Simulation summary

HSE06 with spin–orbit coupling gives holes in Bi3O4Cl in C2/c a Seebeck coefficient at 600 K (doping 1e+18 per cm³) of 737 μV/K, a Seebeck coefficient at 600 K (doping 1e+19 per cm³) of 539 μV/K, a Seebeck coefficient at 600 K (doping 1e+20 per cm³) of 340 μV/K and a Seebeck coefficient at 600 K (doping 1e+21 per cm³) of 139 μV/K.

HSE06 with spin–orbit coupling gives electron transport in Ba₆BiP₃ in P2₁/m, monoclinic a Seebeck coefficient at 600 K (doping 1e+18 per cm³) of -575 μV/K, a Seebeck coefficient at 600 K (doping 1e+19 per cm³) of -382 μV/K, a Seebeck coefficient at 600 K (doping 1e+20 per cm³) of -206 μV/K and a Seebeck coefficient at 600 K (doping 1e+21 per cm³) of -70 μV/K.

r2SCAN with spin–orbit coupling gives holes in the valence band of ZnInGaTe₂Se₂ in C2, monoclinic a Seebeck coefficient at 600 K (doping 1e+18 per cm³) of 522 μV/K, a Seebeck coefficient at 600 K (doping 1e+19 per cm³) of 330 μV/K, a Seebeck coefficient at 600 K (doping 1e+20 per cm³) of 170 μV/K and a Seebeck coefficient at 600 K (doping 1e+21 per cm³) of 92 μV/K.

HSE06 with spin–orbit coupling predicts that holes in the valence band of beta-MgMoO₄ in C2/m, monoclinic (remark: The holes are so heavy that they may hop rather than move in bands, which the calculation assumes) has a Seebeck coefficient at 600 K (doping 1e+18 per cm³) of 807 μV/K, a Seebeck coefficient at 600 K (doping 1e+19 per cm³) of 609 μV/K, a Seebeck coefficient at 600 K (doping 1e+20 per cm³) of 411 μV/K and a Seebeck coefficient at 600 K (doping 1e+21 per cm³) of 218 μV/K.

HSE06 with spin–orbit coupling predicts that holes in In3GaO6 in Cmc21 has a Seebeck coefficient at 600 K (doping 1e+18 per cm³) of 733 μV/K, a Seebeck coefficient at 600 K (doping 1e+19 per cm³) of 534 μV/K, a Seebeck coefficient at 600 K (doping 1e+20 per cm³) of 336 μV/K and a Seebeck coefficient at 600 K (doping 1e+21 per cm³) of 133 μV/K.

r2SCAN with spin–orbit coupling predicts that holes in the valence band of BaMgSiO₄ in P6₃, hexagonal (remark: The holes are so heavy that they may hop rather than move in bands, which the calculation assumes) has a Seebeck coefficient at 600 K (doping 1e+18 per cm³) of 844 μV/K, a Seebeck coefficient at 600 K (doping 1e+19 per cm³) of 646 μV/K, a Seebeck coefficient at 600 K (doping 1e+20 per cm³) of 447 μV/K and a Seebeck coefficient at 600 K (doping 1e+21 per cm³) of 251 μV/K.

r2SCAN with spin–orbit coupling gives holes in the valence band of NaTlO₂ in R3̄m, rhombohedral (remark: The undoped crystal's own electrons and holes change the coefficient by 10 μV/K or more up to 10¹⁹ per cm³ at 900 K, and the second set's often at heavier doping and lower temperature too. Those values hang on the gap, and on giving electrons and holes the same relaxation time. r2SCAN usually makes a gap too narrow. HSE06 gives these bands a gap of 1.80 eV) a Seebeck coefficient at 600 K (doping 1e+18 per cm³) of 848 μV/K, a Seebeck coefficient at 600 K (doping 1e+19 per cm³) of 650 μV/K, a Seebeck coefficient at 600 K (doping 1e+20 per cm³) of 455 μV/K and a Seebeck coefficient at 600 K (doping 1e+21 per cm³) of 274 μV/K.

r2SCAN with spin–orbit coupling gives electrons in Li2Ta4O11 in R-3c a Seebeck coefficient at 600 K (doping 1e+18 per cm³) of -712 μV/K, a Seebeck coefficient at 600 K (doping 1e+19 per cm³) of -513 μV/K, a Seebeck coefficient at 600 K (doping 1e+20 per cm³) of -315 μV/K and a Seebeck coefficient at 600 K (doping 1e+21 per cm³) of -117 μV/K.

r2SCAN with spin–orbit coupling predicts that electron transport in ordered Mg₀.₅Hg₀.₅Se in Pmn2₁, orthorhombic has a Seebeck coefficient at 600 K (doping 1e+18 per cm³) of -327 μV/K, a Seebeck coefficient at 600 K (doping 1e+19 per cm³) of -151 μV/K and a Seebeck coefficient at 600 K (doping 1e+20 per cm³) of -49 μV/K.

r2SCAN with spin–orbit coupling gives holes in the valence band of AgZnPO₄ in P2₁/c, monoclinic (remark: The holes are so heavy that they may hop rather than move in bands, which the calculation assumes) a Seebeck coefficient at 600 K (doping 1e+18 per cm³) of 805 μV/K, a Seebeck coefficient at 600 K (doping 1e+19 per cm³) of 606 μV/K, a Seebeck coefficient at 600 K (doping 1e+20 per cm³) of 408 μV/K and a Seebeck coefficient at 600 K (doping 1e+21 per cm³) of 208 μV/K.

HSE06 with spin–orbit coupling gives holes in the valence band of CsHS₂O₇ in P1̄, triclinic (remark: The holes are so heavy that they may hop rather than move in bands, which the calculation assumes) a Seebeck coefficient at 600 K (doping 1e+18 per cm³) of 782 μV/K, a Seebeck coefficient at 600 K (doping 1e+19 per cm³) of 584 μV/K, a Seebeck coefficient at 600 K (doping 1e+20 per cm³) of 385 μV/K and a Seebeck coefficient at 600 K (doping 1e+21 per cm³) of 182 μV/K.

HSE06 with spin–orbit coupling predicts that holes in K2Na4Be2O5 in P42/mnm (remark: The holes are so heavy that they may hop rather than move in bands, which the calculation assumes) has a Seebeck coefficient at 600 K (doping 1e+18 per cm³) of 819 μV/K, a Seebeck coefficient at 600 K (doping 1e+19 per cm³) of 620 μV/K, a Seebeck coefficient at 600 K (doping 1e+20 per cm³) of 422 μV/K and a Seebeck coefficient at 600 K (doping 1e+21 per cm³) of 218 μV/K.